Calculated properties

full-Heusler AlCo2Cr, (111) biaxial strain, ε_∥ = +1.5%, ε_⊥ = 0 by DFT-PBEsol => ⟨d_NN⟩ 2.439 Å, minimum first-shell distance around Co 2.437 Å, longest Co–X distance (X = first-shell neighbor) 2.474 Å
rutile titanium dioxide (space group No. 136), (100) biaxial strain, ε_∥ = +1.5%, ε_⊥ = 0 by DFT-PBE => ⟨d_NN⟩ 1.976 Å, minimum first-shell distance around O 1.976 Å, longest O–X distance (X = first-shell neighbor) 2.027 Å
MnGe (space group P213), on the lattice of RuGe by DFT-PBEsol => ⟨d_NN⟩ 2.443 Å, average distance from the Mn site to its 13 nearest neighbors 2.763 Å
GST124 (GeSb2Te4), two-dimensional crystal, +1.5% in-plane biaxial strain by DFT-PBEsol => ⟨d_NN⟩ 2.965 Å, thickness excluding van der Waals radii 10.79 Å, minimum first-shell distance around Ge 2.817 Å, longest Ge–X distance (X = first-shell neighbor) 2.817 Å
Pb2SSe, sheet by DFT-PBEsol => ⟨d_NN⟩ 2.722 Å, thickness excluding van der Waals radii 2.773 Å, unit-cell parameter a 4.249 Å, lattice parameter b 4.256 Å, average distance from the Pb site to its 3 nearest neighbors 2.883 Å
hexagonal ordered Hf0.5Ti0.5N (space group No. 187), [11-20], [1-100] shear strain component = +0.75% by DFT-r2SCAN => ⟨d_NN⟩ 2.178 Å, minimum first-shell distance around Ti 2.165 Å, longest Ti–X distance (X = first-shell neighbor) 2.179 Å
VO2 (space group I41/amd), on the lattice of HfO2 by DFT-PBE => ⟨d_NN⟩ 2.020 Å, average distance from the V site to its 6 nearest neighbors 2.072 Å
SnGe5 (space group C2/m), +1% biaxial strain in the (001) plane, other dimensions held by DFT-PBE => ⟨d_NN⟩ 2.534 Å, minimum first-shell distance around Sn 2.661 Å, longest Sn–X distance (X = first-shell neighbor) 2.696 Å
tetragonal ZrNbO4 (space group No. 115), (100) biaxial strain, ε_∥ = +1.5%, ε_⊥ = 0 by DFT-PBE => ⟨d_NN⟩ 2.058 Å, minimum first-shell distance around Nb 2.037 Å, longest Nb–X distance (X = first-shell neighbor) 2.054 Å
trigonal Mo3WTaAs5 (space group No. 156), same cell size and shape as TaWMo3P5 by DFT-PBEsol => ⟨d_NN⟩ 2.449 Å, average distance from the As site to its 6 nearest neighbors 2.455 Å
orthorhombic NbTaCN (space group No. 25), +3% uniaxial deformation along [010], cell otherwise fixed by DFT-r2SCAN => ⟨d_NN⟩ 2.249 Å, minimum first-shell distance around Nb 2.245 Å, longest Nb–X distance (X = first-shell neighbor) 2.284 Å
orthorhombic ordered TiSi0.5Ge0.5 (space group No. 51), (010) biaxial strain, ε_∥ = +2%, ε_⊥ = 0 by DFT-r2SCAN => ⟨d_NN⟩ 2.634 Å, minimum first-shell distance around Ge 2.634 Å, longest Ge–X distance (X = first-shell neighbor) 2.644 Å